{"formula": "the reactant complex of the gas-phase ligand exchange Pt(CH3)3Cp + AlCl3 → Pt(CH3)2CpCl + Al(CH3)Cl2", "case": "singlet", "xc": "ωB97M-V//ωB97X-D3(BJ)", "remark": "not checked against measurements", "H − H(separated reactants) at 298 K [kJ/mol]": -88.3}